First-principles data

According to ωB97M-V on a saddle from the learned potential OrbMol-v2, the gas-phase ligand exchange Ir(acac)(CO)2 + AlI3 → IrI(CO)2 + Al(acac)I2 (acac: acetylacetonate) (remark: not checked against measurements; DFT didn't confirm this saddle) has a transition-state electronic energy relative to the separated reactants (singlet path, step 2 of 2) of -133.8 kJ/mol.

At the B3LYP-D4/C-PCM with no outer waters level, the monoanion [Cu(C₆H₄O₂)(OH)(H₂O)]⁻ in water solution (square planar, doublet, ligand bound by 2 phenolic O; ligand, in any protonation state: catecholate) shows a shortest bond length from Cu to the ligand's phenolic O of 1.928 Å, a longest bond length from Cu to the ligand's phenolic O of 1.951 Å, a bond length from Cu to hydroxide of 1.901 Å and a bond length from Cu to water of 2.087 Å.

According to r2SCAN+rVV10, a surface Si atom (bonded to 3 N, and to C of the adsorbate; 0.2 Å below the adsorbate-free surface's top heavy atom; one of 2 alike) beside reacted AlMe2Cl (split into Al (on N), 2 × CH3 (on Si) and Cl (on Si)) on bare β-Si3N4(0001) (coverage 0.67 per nm²) (remark: the surface is metastable, as it has a lower form; other products may be lower) has a shortest bond length Si-N of 1.73 Å, a longest bond length Si-N of 1.78 Å and a bond length Si-C (to the adsorbate) of 1.87 Å.

According to DFT-HSE06, B(Sc) in cubic scandium(III) oxide (Ia3̄) (Wyckoff position 24d, coordinated by 6 O at an average distance of 2.12 Å) has a distance from the B atom to its nearest neighbour, O (charge +4) of 1.39 Å, a displacement of the B atom from the lattice site (charge +4) of 1.01 Å, a distance from the B atom to its nearest neighbour, O (charge +2) of 1.45 Å, a displacement of the B atom from the lattice site (charge +2) of 0.78 Å, a distance from the B atom to its nearest neighbour, O (charge 0) of 1.41 Å and a displacement of the B atom from the lattice site (charge 0) of 1.00 Å.

According to B3LYP-D4/C-PCM, the first transition state encountered when liquid water cleaves the Ga-P bond of GaCl₂(H₂O)-PH₂ (a cluster representing GaP) (3 further explicit waters, in pure water, hydrolysis; at this point: H transfer) has a Ga-P distance (bond to the leaving group) of 2.360 Å and a magnitude of the imaginary frequency of 1052 cm-1.

At the DFT-r2SCAN level, interstitial N in tetragonal PbTiO3 (P4mm) (remark: this charge state isn't settled) shows a distance from the N atom to its nearest neighbour, O (charge +3) of 1.28 Å, a distance from the N atom to its nearest neighbour, O (charge 0) of 1.34 Å, a distance from the N atom to its nearest neighbour, O (charge -1) of 1.43 Å and a distance from the N atom to its nearest neighbour, Ti (charge -3) of 1.90 Å.

At the r2SCAN+rVV10 level, a T-phase (P42/nmc) HfO₂ (110) film with 6 layers of metal ions and vacuum on both sides (Miller indices referred to a 3.6 × 3.6 × 5.2 Å cell, 2 NH₃ adsorbed per 26 Å² surface cell on each side) (remark: not checked against measurements; the film left that phase as it relaxed, and what it became depends on the search; the phase may yet survive in DFT) shows a mean bond length in cation layer 1 (counted from the surface, mean of both faces) of 2.114 Å, a mean bond length in cation layer 2 (counted from the surface, mean of both faces) of 2.120 Å and a mean bond length in cation layer 3 (counted from the surface, mean of both faces) of 2.119 Å.

According to r2SCAN+rVV10, the reaction O-WF5* + AlEt3 → O-WEtF4* + AlEt2F (ligand swap with a co-reactant; following O-H* + WF6 → O-WF5* + HF; the grafted W is bonded to one O of the surface) on α-cristobalite SiO2(101) with 4.9 single silanols per nm² (1.63 nm² cell) (remark: the saddle covers only part of the step) has a zero-point correction to the activation barrier (from the adsorbed state) of 0.00 eV and a zero-point correction to the transition-state energy (relative to the separated reactants) of 0.00 eV.

At the DFT-r2SCAN level, W(In)-Li(Zn) in indium gallium zinc oxide (P2/m) (row-type Ga/Zn order, net charge +2, at the In position surrounded by 6 O between 2.15 and 2.21 Å away) shows a Bader charge of In (one atom 3.1 Å from the defect's centre) of 1.94 e, a Bader charge of Zn (one atom 3.7 Å from the defect's centre) of 1.34 e, a Bader charge of O (one atom 3.8 Å from the defect's centre) of -1.27 e, a Bader charge of In (one atom 3.8 Å from the defect's centre) of 1.95 e, a Bader charge of O (one atom 3.9 Å from the defect's centre) of -1.31 e and a Bader charge of Zn (one atom 4.1 Å from the defect's centre) of 1.34 e.

At the RPBE on r2SCAN geometries level, a recoil event initiated on the silicon sublattice of ordered Si₀.₅Ge₀.₅ (F4̄3m) (struck atom bonded to 4 Ge, 20.6 eV transferred, single event, 144 atoms per cell, 0 K, initial momentum ~3° off [110] and 38° off the direction to a bonded atom, Si lying 3.9 Å downrange at a lateral offset of 0.2 Å) (remark: not checked against measurements) shows an energy stored in the relaxed damage of 5.48 eV.

At the RPBE on rescaled rev-vdW-DF2 geometries level, the (111) face of palladium with one zinc atom incorporated substitutionally in its first atomic layer (remark: the same calculation in rev-vdW-DF2 missed its lab check on pure metals) shows a substitution energy (Zn taken from solid Zn, Pd returned to solid Pd) of -1.44 eV and a segregation energy (from the like site 4.5 Å deep, negative if this site is favored) of 0.04 eV.

According to LC-ωPBE-D3(BJ)/SMD//B3LYP-D4, the aqueous cleavage of the Si-Si bond of Si(SiH3)(OH)2-SiH3 (a cluster model of silicon) by HF with H3O⁺ (3 further explicit waters, etchant at 1 mol/L, its parts already together, associative path) (remark: this method missed its lab check; the change with temperature is unreliable) has a log10 of the Eyring rate per bond in s⁻¹ (80 °C, 1 mol/L of preassociated etchant) of -5.2.

At the transition-state theory on RPBE with r2SCAN+rVV10's prefactor level, a single Ru adatom on Cu(111) with Pd in a quarter of its top layer (remark: not checked against measurements; the added element's arrangement is assumed; only a scale, as the barrier is under 3 kT) shows a rate per path of hopping in the easiest direction (400 °C) of 9.3e+10 s⁻¹.

At the DFT-HSE06 level, F(O) in monoclinic zirconium oxide (charge 0, spin 1/2, on the O site with 3 Zr at a mean 2.09 Å, about C1 symmetry, nucleus: Zr with 7 O at 2.06 to 2.29 Å, 5.73 Å from the atom with the most spin) (remark: not checked against measurements) shows a quadrupole coupling eQVzz/h of ⁹¹Zr of -24.4 MHz and a field-gradient asymmetry η of 0.15.

According to ωB97M-V/SMD//B3LYP-D4 with no outer waters, the aqueous conversion of [Ca(HO2)(H2O)6]⁺ (distorted dodecahedral, singlet, ligand bound by 1 O and 1 OH, protonated at coordinated O) to [Ca(HO2)(H2O)5]⁺ (pentagonal bipyramidal, singlet, ligand bound by 1 O and 1 OH, protonated at coordinated O) (balanced by liquid water; ligand, in any protonation state: peroxide) (remark: not checked against measurements) has a standard Gibbs energy change at 25 °C of -5.2 kJ/mol.

At the a collision-limit estimate on ωB97M(2)//PBE0-D3(BJ) level, the gas-phase reaction SnHI3 → SnHI2 + I (remark: not checked against measurements) shows a log10 of an upper bound on the high-pressure rate constant in s⁻¹ (200 °C) of -9.8, a log10 of an upper bound on the high-pressure rate constant in s⁻¹ (300 °C) of -5.1 and a log10 of an upper bound on the high-pressure rate constant in s⁻¹ (400 °C) of -1.7.

At the TASK level, Zn substituting for In, with extra H, close to the interface of amorphous Al₂O₃ with bixbyite-type In₂O₃(001) (3.9 Å inside the bixbyite In₂O₃ layer, measured from interface 1) (remark: one site in one model; one charge is only metastable; the same calculation in HSE06 missed its lab check) shows a transition level above valence band of bixbyite In2O3 (+2/+1) of -0.31 eV, a transition level above valence band of bixbyite In2O3 (+2/0) of -0.42 eV and a transition level above valence band of bixbyite In2O3 (+1/0) of -0.53 eV.

According to PW6B95-D3(BJ)//ωB97X-D3(BJ), the gas-phase silylation InF3 + Si2H6 → In(SiH3)F2 + SiH3F (remark: not checked against measurements) has an activation enthalpy at 298 K (from separated reactants, singlet path) of 2.7 kJ/mol.

At the DFT-r2SCAN level, Zn at the Ru(0001)/TiN(111) coincidence interface with N-terminated TiN (1 solute per 1.01 nm², 16:13 surface unit cell match, twist angle 13.9°, TiN strain 0.3% and 0.3%) (remark: not checked against measurements; an idealized interface, with no sites tried inside the TiN) shows a free-surface segregation energy from a substitutional site in bulk Ru (negative if bound) (solute on the TiN fracture surface) of -1.07 eV.

At the r2SCAN+rVV10 level, the reaction SiH4(g) + Cl* → H* + SiH3Cl(g) (exchange with a surface group; the two bonds swap partners) at a surface Ge atom on Cl-covered Ge(111) (1.25 nm² cell) (remark: not checked against measurements) shows an activation barrier (from the adsorbed state) of 1.75 eV, a transition-state energy (relative to the separated reactants) of 1.61 eV, a reverse barrier (from the adsorbed products) of 2.08 eV and an overall barrier (largest rise from any state to a later one, desorption included) of 1.75 eV.

At the r2SCAN+rVV10 on rescaled PBEsol geometries level, the B step (close-packed, with a triangular microfacet) on the (111) surface of Ir (Fm-3m) (unreconstructed, one layer high) (remark: this method missed its lab check) shows a step formation energy per length (extrapolated to an isolated step from terraces 5.5 to 14.9 Å wide) of 234.0 meV/Å.

At the LAK on r2SCAN geometries level, a Zn atom (bonded to 5 O; 3.95 Å from the defect) at an O vacancy (charge +2; the missing O was bonded to 1 In and 3 Zn; nearest metals Zn at 1.9 Å, In at 2.6 Å, Zn at 2.7 Å, Zn at 2.7 Å and Zn at 3.1 Å) in amorphous In-Zn-O with In:Zn = 1:3 (remark: such values missed their lab check; a learned potential made the glass; the sign means little, as η is near 1) shows a quadrupole coupling C_Q of ⁶⁷Zn of 18.7 MHz.

According to ωB97M-V//ωB97X-D3(BJ), gaseous MoOS (name: oxosulfidomolybdenum) has a Mo 4d share of the orbital emptied by vertical ionization of 48 %, a S 3p share of the orbital emptied by vertical ionization of 36 %, a O 2p share of the orbital emptied by vertical ionization of 10 %, a share of the orbital emptied by vertical ionization that lies outside the free atoms' occupied shells of 6 % and a root-mean-square radius of the orbital emptied by vertical ionization of 1.7 Å.

At the DD-PBE0 on HSE06 geometries level, Mn(Ga) in beta-gallia (charge +1, spin 3/2, on the Ga site with 6 O at a mean 2.00 Å, about Cs symmetry, nucleus: O with 2 Ga at 1.87 Å and 1 Mn at 1.89 Å, 1.89 Å from the atom with the most spin) shows an isotropic ¹⁷O hyperfine coupling a of 1.37 MHz, an axial ¹⁷O hyperfine coupling b (A∥ = a + 2b) of 2.76 MHz, a quadrupole coupling eQVzz/h of ¹⁷O of 7.00 MHz and a net spin on the atom (in its Voronoi cell) of 0.020 electrons.

At the DFT-r2SCAN level, Ru(Y) in cubic yttrium(III) oxide (Wyckoff 8a site, 6-fold coordinated by O, mean neighbour distance 2.28 Å) shows a Bader charge of the Ru atom (defect charge -3) of 0.12 e and a Bader charge of the Ru atom (defect charge -4) of -0.36 e.

According to HSE06 (relaxed in HSE06), missing oxygen atom in amorphous In-Ga oxide with an In-to-Ga atomic ratio of 1:2 (realization no. 5 of the 180-atom cell, electron chemical potential at the CBM, atomic reference ½O₂) (remark: a learned potential made the glass; not checked against measurements) has a lowest formation energy plus long-range migration barrier (charge +2) of 3.63 eV.

According to rev-vdW-DF2, the reaction cyclo[CH2CH2CH2CH2CH2]* → cyclo[CH2CH2CH2CH2CH]* + H* on Rh(211) (remark: this method missed its lab check) has an activation barrier from the adsorbed reactant of 0.33 eV and an energy of the transition state relative to the gas-phase reactant of -0.37 eV.

At the r2SCAN with semicore states level, an O atom (bonded to 3 Ga at 1.86 to 1.94 Å) in amorphous Ga-Zn-O with Ga:Zn = 2:1 (quenched sample no. 2, free of defects) (remark: such values missed their lab check; a learned potential made the glass) shows a quadrupole coupling C_Q of ¹⁷O of 6.10 MHz.

According to HISS + transition-state theory with a kT/h prefactor, a Si dangling bond (backed by three C) near the interface of nitrided SiO2 on the polar faces of 4H-SiC (0.7 Å into the 4H-SiC from interface 1, the Si face, (0001), of 4H-SiC against nitrided SiO2, total charge 0, reaction: Si• + HF → Si-F + H) (remark: one path at one site in one model; the reactants have a lower arrangement; not checked against measurements) has a log10 of the zero-point-corrected forward rate per second (at 125 °C) of 1.0 and a log10 of the zero-point-corrected forward rate per second (at 400 °C) of 6.1.

According to r2SCAN + Landauer transport, the bcc W(110)/S/bcc W(110) junction with 12.3 S atoms per nm² (listed in order from bottom to top, close-packed rows aligned in plane) (remark: this method missed its lab check on sharp joins of pure metals; an idealized interface) has a specific resistance of 37.7 fΩ m², a mean electron reflection probability of 96.8 % and a Landauer conductance per area of 0.02571 ×10¹⁵ S/m².

At the harmonic transition-state theory on RPBE//rev-vdW-DF2 level, the surface reaction Mo(PF₃)₄(ad) → Mo(PF₃)₃(ad) + PF₃(ad) on Si-terminated MoSi₂(101̄1) (hexagonal phase) shows a log10 of the forward rate constant in s⁻¹ (200 °C) of 4.0, a log10 of the forward rate constant in s⁻¹ (300 °C) of 5.5, a log10 of the forward rate constant in s⁻¹ (400 °C) of 6.6 and a log10 of the backward rate constant in s⁻¹ (300 °C, per site at unit coverages) of -6.6.

According to DFT-HSE06, Zr(Si) in 3C-carborundum (charge-neutral) (remark: from a small supercell, whose images affect the defect strongly) has a distance from Zr to C (the 4 nearest C) of 2.09 Å and a stretching force constant between Zr and C (the 4 nearest C) of 14.5 eV/Å².